[transition-state theory on rev-vdW-DF2//r2SCAN+rVV10] clean (111) surface of copper, reaction C6H6N* + H2 → aniline + H* at a full inhibitor layer of aniline (bound by aniline → C6H6N* + ½ H2; 5.4 per nm²), surface cell area 1.48 nm², p = 10 Pa (remark: r2SCAN+rVV10 missed its lab check on layers' densities and losses): Arrhenius activation energy for desorption of the gaseous product at 250 °C = 0.58 eV, 250 °C desorption rate constant of the gaseous product, as log10(k/s⁻¹) = 12.9
[DFT-r2SCAN] a-InGaZnO (In:Ga:Zn = 3:1:2), O atom (bonded to 1 In, 1 Ga and 2 Zn; 3.16 Å from the defect) at an O vacancy (charge +2; the missing O was bonded to 3 In and 1 Zn; nearest metals Zn at 1.9 Å, In at 1.9 Å, In at 2.6 Å, In at 2.9 Å and In at 3.0 Å) (remark: not checked against measurements; a learned potential made the glass; without the cell's charged background, about 0.2 eV higher per unit of positive charge; with the core hole its sign may differ): O 1s binding energy shift without final-state effects, relative to the O average in the defect-free film = 0.30 eV, ΔEB(O 1s, initial state) with respect to the same site in the defect-free cell = -0.19 eV
[rev-vdW-DF2] 5-layer stack of BN in Ab Bc Cb Bc Ca stacking, bottom-up stacking notation, uppercase anions (remark: not checked against measurements): VB edge position relative to E_vac on the upper side = -5.762 eV, energy of the conduction band bottom with the top-side vacuum level set to zero = -1.673 eV
[RPBE//rev-vdW-DF2] surface reaction C5H4(C2H5)* + O* → cyclo[C(CHCH3)CHCHCHCH]* + OH* on the (110) facet of Mo (remark: not checked against measurements): ΔEr (each adsorbed species calculated separately) = 0.85 eV
[HSE06-D3(BJ)//r2SCAN+rVV10] Si(001) 2x1 (rest of the surface covered with Cl), reaction SiH3Cl(g) → SiH2Cl* + H* (dissociative adsorption) at the two atoms of one dimer (bare Si and bare Si), A_cell = 2.36 nm² (remark: r2SCAN+rVV10 missed its lab check on barriers): activation energy from the adsorbed state = 0.19 eV, saddle-point energy relative to the reactant asymptote = -0.61 eV, barrier ΔE‡ to the back reaction = 1.97 eV
[DFT-HSE06] tetragonal magnesium fluoride, zinc substitutional on magnesium (ZnMg) (remark: this charge state isn't settled): nearest-neighbour Zn–F distance, charge state -2 = 2.26 Å, Zn off-site displacement, q = -2 = 0.82 Å
[DFT-HSE06] alpha-quartz SiO2 (space group P3221), Mg on Si's site next to a vacancy of O, in its lowest form at each charge (remark: not checked against measurements): hydrostatic strain-induced shift in formation energy for charge state q = -2 at ΔV/V = -1.5%, with EF at the valence band maximum = 40 meV, hydrostatic strain-induced shift in formation energy for charge state q = -2 at ΔV/V = +1.5%, with EF at the valence band maximum = -47 meV, strain-induced shift in formation energy under -2% in-plane biaxial strain on (001), q = -2, EF = E_VBM = 106 meV, strain-induced shift in formation energy under +2% in-plane biaxial strain on (001), q = -2, EF = E_VBM = -161 meV, strain-induced shift in formation energy for the lowest-energy defect orientation, uniaxial stress along [100], -1% strain, q = -2, EF = E_VBM = 10 meV, strain-induced shift in formation energy for the lowest-energy defect orientation, uniaxial stress along [100], +1% strain, q = -2, EF = E_VBM = -77 meV
[r2SCAN ΔSCF] a-InGaZnO (In:Ga:Zn = 5:1:6), O atom (of those within 4 Å) whose 1s level changes most at an O vacancy (charge 0) (remark: not checked against measurements; a learned potential made the glass; some sites may ionize in a larger cell; some sites include a lasting rearrangement of the glass): site-averaged O 1s CLS (15 sites, site BE minus mean O BE in the defect-free film) = 0.08 eV, lowest of 15 site-resolved oxygen 1s binding-energy shifts, with the oxygen mean in the defect-free film taken as zero = -1.26 eV, ΔBE(O 1s) relative to the O mean in the defect-free film (max of 15 sites) = 0.87 eV, O 1s XPS BE shift variability between sites (1 SD, n = 15) = 0.51 eV
[a mean-field microkinetic model on r2SCAN+rVV10//rev-vdW-DF2 (worse than guessing on published processes)] thermal ALD of PtSi on Si-terminated PtSi(011) (b < a < c setting) using PtCl2(CO)2 followed by SiH2I2, doses: 10 Pa for 2 s then 100 Pa for 10 s, with 5 s purges (remark: this model missed its lab check; growth from the precursor alone may be false; the model has no sink for the precursor's carbon, so any that stays limits growth; some by-products' volatility is assumed; saturation is unsure, as dense layers rebuild the surface; no growth of PtSi; that may be false, as this functional puts deposition too far uphill; not yet steady): net Pt gain per ALD cycle at a substrate temperature of 300 °C = 0.0065 atoms/nm², net Si gain per ALD cycle at a substrate temperature of 300 °C = 0.00 atoms/nm²
[transition-state theory on optB88-vdW//r2SCAN+rVV10] pristine (100) surface of TiN, MoOCl4 adsorbed on a full inhibitor layer of acetic acid (bound by AcOH → C2H3O2* + ½ H2; 5.6 per nm²), surface cell area 1.78 nm², p = 10 Pa (remark: not checked against measurements; each molecule is taken to wait as the bound ion; the adsorbed precursor is ionized, so this holds only at about one per cell; with estimated vibrations): log₁₀ of the equilibrium fractional surface coverage of the undissociated molecule at 400 °C, reactions excluded = 0.0
[PBE0-D3(BJ)/SMD//B3LYP-D4] aqueous reaction in which the HO2⁻ anion oxidizes the germanium–silicon bond of the SiGe model cluster Ge(OH)3-SiH3, 3 extra explicit H2O, [etchant] = 1 M, multistep oxidation pathway (remark: this method missed its lab check): complexation free energy at 25 °C (reactant complex minus separated reactants) = -5.8 kJ mol⁻¹, G(TS1) − G(separated reactants) for Si–O formation at 25 °C = 16.2 kJ mol⁻¹, ΔG(IM1) vs. separated reactants (bond intact, 25 °C) = 1.9 kJ mol⁻¹, Gibbs energy at 25 °C of the second transition state, where the germanium–silicon bond breaks, referenced to infinitely separated reactants = 11.7 kJ mol⁻¹, G(INT2) − G(separated reactants) at 25 °C (bond cleaved, no new bond in its place) = -40.6 kJ mol⁻¹, ΔG(25 °C) for separated reactants → TS3 (H transfer accompanying Si–O formation) = -6.7 kJ mol⁻¹
[LDA on r2SCAN+rVV10 geometries] free-standing (100) film of 8 cation layers cut from body-centred tetragonal (P42/mnm) GaN, orientation given in the axes of a 5.5 × 5.5 × 3.2 Å cell, both faces clean (remark: not checked against measurements): specific surface energy (mean of both faces) = 1.33 J/m2, ΔE vs. bulk WZ (P63mc) = 305.3 meV per cation, energy of the crystal that it was cut from relative to the bulk wurtzite (P63mc) phase = 124.9 meV per cation, vacuum-level difference ΔE_vac between the two sides (absolute value) = 0.00 eV
[r2SCAN+rVV10] Si(001)-(2×1), otherwise clean, 1 subsurface Ge atom under the site, reaction SiH2Cl* → SiH2* + Cl* (decomposition of an adsorbed fragment; the group's Cl moves to a surface Si atom that is three or more bonds from its site, and its Si atom bonds to a surface Si atom that is two bonds from its site) at the two atoms of one dimer (Si-SiH2Cl and Si-Cl), in-plane supercell area 2.36 nm² (remark: a state with two lone dangling bonds may have a lower, spin-polarized form): change in the calculated reaction energy on including ZPE = 0.00 eV
[scalar-relativistic ωB97M-V] an isolated pair of neutral Ti and Se atoms, lowest electronic state found, classical scattering by the repulsive part of the potential, by centre-of-mass energy (remark: not checked against measurements): transport cross section at 100 eV = 3.92 Å², transport cross section at 300 eV = 2.37 Å², transport cross section at 1000 eV = 1.18 Å², transport cross section at 3000 eV = 0.585 Å²
[RPBE//r2SCAN+rVV10] clean (110) surface of tungsten, reaction ZrCl4 → ZrCl3* + Cl*, in-plane cell area 1.13 nm² (remark: not checked against measurements): reaction energy from the separated reactants to the adsorbed products = -1.00 eV
[ωB97X-D3(BJ)] gaseous NiHCl, name: chlorohydridonickel: Ni–H separation = 1.515 Å, Ni–Cl separation = 2.118 Å, ∠Cl–Ni–H = 151 °